Simulation summary

Calculations on the oxygen vacancy with added NH near the interface of amorphous Al<sub>2</sub>O<sub>3</sub> on β-Ga<sub>2</sub>O<sub>3</sub>(-201) (depth in a-Al<sub>2</sub>O<sub>3</sub> = 1.1 Å, relative to interface 1) with HISS (remark: one site in one model; a metastable level in HSE06; the passivant doesn't stay bonded at the defect; its depth differs with its charge; the same calculation in HSE06 missed its lab check) yield a (+2/+1) charge-state transition level above the valence-band edge of β-Ga<sub>2</sub>O<sub>3</sub> of 1.90 eV. With HISS, we obtain for a missing O atom near the interface of noncrystalline SiO<sub>2</sub> with the β-Ga<sub>2</sub>O<sub>3</sub>(010) surface (0.8 Å into the β-Ga2O3 from interface 1, at a site bonded to 2 Ga + 1 Si) (remark: one site in one model; includes a wider rearrangement of the stack; the same calculation in HSE06 missed its lab check) a (+2/0) charge-state transition level above the valence-band edge of β-Ga<sub>2</sub>O<sub>3</sub> of 3.68 eV.